Simulation summary

At the DFT-PBEsol level, an orthorhombic PdV(100) slab in Pnma, No. 62 (slab thickness = 9.2 Å) shows a mean density of states in a window of roughly ±0.2 eV centred on E_F of 1.054 states/eV per atom, a spin polarisation near the Fermi level of 11.98 % and a largest single-site spin moment (m_max) of 1.346 μB.
At the DFT-PBEsol level, a monoclinic Ca5SrO6(010) slab in C2/m, No. 12 (slab thickness = 15.4 Å) shows a surface energy per unit area of 1.65 J/m2.
According to r2SCAN-L, a 2D slab of monoclinic InSbS4 in P2/m, No. 10 (1-layer slab) has an IP of 6.46 eV.
According to PET-OMAD-S (machine-learned potential), Cd on the Bi site (Cd_Bi) in monoclinic Rh3GeBi2 in Cm, No. 8 (1 out of 12) has a ΔE_sub of 0.58 eV.
According to DFT-PBEsol, Cr on the Fe site (Cr_Fe) (site 2 of 2) in hexagonal Fe6MnGe in P-6m2, No. 187 (1 out of 18) (remark: doubtful) has a mean density of states in a window of roughly ±0.4 eV centred on E_F of 1.083 states/eV per atom, a spin polarisation near the Fermi level of -1.87 %, a total spin magnetic moment of the cell of 16.11 μB and a largest single-site spin moment (m_max) of 2.393 μB.
According to DFT (LDA), Hf on the Pd site (Hf_Pd) in B20 AlPd (1 out of 16) (remark: doubtful: it includes the strain energy of another functional's geometry) has a ΔE_sub of 2.41 eV.
According to DFT (LDA), a monoclinic GaMgAs(100) slab in C2, No. 5 (slab thickness = 11.1 Å) (remark: doubtful: it includes the strain energy of another functional's geometry) has a surface energy per unit area of 0.60 J/m2.
According to r2SCAN+rVV10, rhombohedral ZnCuRh2Sc4 in R-3m, No. 166 has a mean density of states in a window of roughly ±0.2 eV centred on E_F of 0.614 states/eV per atom.
According to DFT-PBEsol, In substituting for Cu in L12 AuCu3 in Pm-3m (16.7% In) has a mean density of states in a window of roughly ±0.4 eV centred on E_F of 0.296 states/eV per atom.
According to TASK, hexagonal LaFI2 in P6_3/mmc, No. 194 (remark: doubtful: the run may have ended in a false, metastable or unconverged electronic or spin state) has an electron effective mass m* of 2.19 m_0.
According to DFT (r2SCAN), Ga substituting for Ge in Cu2ZnGeS2Se2 in Fmm2 (12.5% Ga) has a lattice constant a of 7.598 Å, a unit cell dimension b of 7.719 Å, a cell parameter along the c axis of 10.95 Å, a mean dopant-site bond length (CN = 4) of 2.351 Å and a relative variation of the volume per atom of -0.050 %.
According to DFT (r2SCAN), Ge on the Al site (Ge_Al) in monoclinic AlIn2ScN4 in P2/m, No. 10 (1 out of 4) has a ΔE_sub of 3.73 eV.
According to vdW-DF-cx, the neutral La vacancy (V_La) in rhombohedral La3MgBa3Se8 in R-3m, No. 166 (30-atom cell, chemical potentials of the pure elements) (remark: doubtful: it includes the strain energy of another functional's geometry) has a defect formation enthalpy ΔH_f of 4.97 eV.
According to DFT (r2SCAN), tetragonal ZnCd6MgS8 in P-42m, No. 111 has a lattice constant a of 5.789 Å and a cell parameter along the c axis of 11.58 Å.
According to hybrid DFT (HSE06), a tetragonal ZrHfN2O(100) slab in I4mm, No. 107 (slab thickness = 6.0 Å) has a calculated band gap of 3.50 eV.
According to PBEsol+D3, B on the Si site (B_Si) in monoclinic Cu2SiS3 (1 out of 6) (remark: doubtful: it includes the strain energy of another functional's geometry) has a ΔE_sub of 0.67 eV.
At the DFT (r2SCAN) level, Hf substituting for Nb (site 1 of 2) in monoclinic Nb6C5 in C2/m (1 in 18) shows a lattice constant a of 5.496 Å, a unit cell dimension b of 9.513 Å, a cell parameter along the c axis of 5.488 Å, a mean dopant-site bond length (CN = 5) of 2.244 Å and a relative variation of the volume per atom of 0.566 %.
According to HSE03, K on the Ba site (K_Ba) in tetragonal MgSrBa2O in P4/mmm, No. 123 (1 out of 12) has a mean density of states in a window of roughly ±0.4 eV centred on E_F of 0.650 states/eV per atom.
According to HSE12s, tetragonal Y3Mg2 in P4/mmm, No. 123 has a mean density of states in a window of roughly ±0.2 eV centred on E_F of 1.035 states/eV per atom.
At the r2SCAN+SOC level, the neutral Nb vacancy (Vac_Nb) in tetragonal Mo2V5Nb in I4/mmm, No. 139 (32-atom cell, chemical potentials of the pure elements) shows a defect formation enthalpy ΔH_f of 2.84 eV.
According to r2SCAN+rVV10, MgCoGe in P4/nmm has a formation energy from the elements of -0.22 eV/atom.
At the DFT (r2SCAN) level, tetragonal Al5Ir4Nb in P4/mmm, No. 123 shows a mean density of states in a window of roughly ±0.2 eV centred on E_F of 0.223 states/eV per atom.
At the HSE06+D3(BJ) level, Cl on the Se site (Cl_Se) (site 2 of 4) in monoclinic BiSb3Se4Te2 in Cm, No. 8 (1 out of 12) shows a calculated widest gap in the density of states around E_F of 0.649 eV and a calculated E_LUMO − E_HOMO of 0.000 eV.
According to MS1, tetragonal TiHf6N7 in I4/mmm, No. 139 (remark: doubtful: it includes the strain energy of another functional's geometry) has a formation energy from the elements of -1.73 eV/atom.
At the DFT (r2SCAN) level, the (001) surface of ZrFe4Si2 in P42/mnm (5.5 Å film) shows a mean nearest-neighbour (NN) spacing of 2.433 Å, a vertical distance between the film's topmost and bottommost nuclei of 4.039 Å and a shortest nearest-neighbor distance of 2.364 Å.
According to PBEsol+DMFT, rutile RuO2 has a max. long-lived d moment (PM state) of 0.668 μB and a largest unscreened (instantaneous) d-shell local moment of 1.667 μB.
According to DFT-PBEsol, Hg2ZnTe3 in P3m1 has a formation energy from the elements of -0.21 eV/atom.
At the DFT-PBEsol level, orthorhombic PbSnRh in Ima2, No. 46 shows a mean density of states in a window of roughly ±0.4 eV centred on E_F of 0.478 states/eV per atom and an excess enthalpy over a mechanical mixture of I4/mcm RhSn2 and I4/mcm RhPb2 of 17.02 meV per atom.
According to HSE12s, Bi on the Cd site (Bi_Cd) (site 5 of 6) in rhombohedral Cd6MgSe3Te4 in R3m, No. 160 (1 out of 18) has a calculated widest gap in the density of states around E_F of 0.528 eV, a calculated E_LUMO − E_HOMO of 0.406 eV, a total spin magnetic moment of the cell of 1 μB and a largest single-site spin moment (m_max) of 0.392 μB.
At the DFT (r2SCAN) level, the neutral O vacancy (V_O) in cubic MoYRa2O6 in Fm-3m, No. 225 (30-atom cell, chemical potentials of the pure elements) shows a defect formation enthalpy ΔH_f of 6.29 eV.
At the DFT (r2SCAN) level, a monoclinic GaIn3N2As2(010) slab in Cm, No. 8 (slab thickness = 3.8 Å) shows a calculated minimum direct band gap of 2.117 eV.
At the r2SCAN+rVV10 level, Sb on the Te site (Sb_Te) (site 3 of 4) in trigonal MoNb2Se2Te4 in P3m1, No. 156 (1 out of 16) shows a ΔE_sub of 1.00 eV.